First-principles data

crystal & space group & theory & remark & excess enthalpy over a mechanical mixture of Cm TaNb3B4 and Cm TaNb3C4 [meV atom⁻¹] \\
\hline
monoclinic Nb3TaB3C & Cm & r2SCAN meta-GGA & doubtful: the cell and its end members may not have kept one structure & 195.5 \\
TaNb3BC3 & Cm & r2SCAN meta-GGA & doubtful: the cell and its end members may not have kept one structure & 514.9 \\